Ba2LuO3F (No. 129) was studied in SevenNet-l3i5 (machine-learned potential), where its single-crystal elastic constant C44 equals 30.87 GPa, its Poisson's ratio (Voigt–Reuss–Hill average) equals 0.289, its v_L (polycrystal) equals 4.382 km s⁻¹, its transverse wave speed c_T in a polycrystalline solid equals 2.386 km s⁻¹ and its Debye temperature derived from elastic moduli equals 299.5 K.
Within PBEsol, InGeP (No. 156) is found to have a single-crystal elastic constant C44 of 31.47 GPa, a Poisson's ratio (Voigt–Reuss–Hill average) of 0.266, a Vickers hardness (empirical model) of 5.432 GPa, a v_L (polycrystal) of 4.789 km s⁻¹, a transverse wave speed c_T in a polycrystalline solid of 2.705 km s⁻¹ and a Debye temperature derived from elastic moduli of 308.0 K.
the calcium indium iodide CaInI3 (No. 160) was studied in PET-OMAD-S (machine-learned potential), where its single-crystal elastic constant C44 equals 8.93 GPa, its Poisson's ratio (Voigt–Reuss–Hill average) equals 0.305, its v_L (polycrystal) equals 2.310 km s⁻¹, its transverse wave speed c_T in a polycrystalline solid equals 1.223 km s⁻¹ and its Debye temperature derived from elastic moduli equals 113.8 K.
Within PET-OMat-S (machine-learned potential), intermetallic RuCo3Al4 (No. 123) is found to have a single-crystal elastic constant C44 of 129.2 GPa, a Poisson's ratio (Voigt–Reuss–Hill average) of 0.253, a v_L (polycrystal) of 6.953 km s⁻¹, a transverse wave speed c_T in a polycrystalline solid of 4.000 km s⁻¹ and a Debye temperature derived from elastic moduli of 575.5 K.
Within PBEsol+D3, the cesium sodium antimonide CsNa2Sb (No. 225) is found to have a single-crystal elastic constant C44 of 8.34 GPa, a Poisson's ratio (Voigt–Reuss–Hill average) of 0.266, a v_L (polycrystal) of 2.914 km s⁻¹, a transverse wave speed c_T in a polycrystalline solid of 1.646 km s⁻¹ and a Debye temperature derived from elastic moduli of 173.4 K.
MnB2SiO6 (No. 148) was studied in PET-OMat-S (machine-learned potential), where its single-crystal elastic constant C44 equals 50.38 GPa, its Poisson's ratio (Voigt–Reuss–Hill average) equals 0.274, its v_L (polycrystal) equals 8.531 km s⁻¹, its transverse wave speed c_T in a polycrystalline solid equals 4.760 km s⁻¹ and its Debye temperature derived from elastic moduli equals 759.9 K.
Within MACE-MPA-0 (machine-learned potential), intermetallic PtPd5 (No. 189) is found to have a single-crystal elastic constant C44 of 40.24 GPa, a Poisson's ratio (Voigt–Reuss–Hill average) of 0.364, a v_L (polycrystal) of 4.135 km s⁻¹, a transverse wave speed c_T in a polycrystalline solid of 1.914 km s⁻¹ and a Debye temperature derived from elastic moduli of 257.0 K.
intermetallic VIr4Ni3 (No. 139) was studied in PET-OMat-S (machine-learned potential), where its single-crystal elastic constant C44 equals 165.2 GPa, its Poisson's ratio (Voigt–Reuss–Hill average) equals 0.289, its v_L (polycrystal) equals 5.266 km s⁻¹, its transverse wave speed c_T in a polycrystalline solid equals 2.870 km s⁻¹ and its Debye temperature derived from elastic moduli equals 405.5 K.